Calculated properties

formula, space group, functional, calculated VBM–CBM gap [eV]
monoclinic Ba3AsI2, #12, DFT-HSE06, 0.00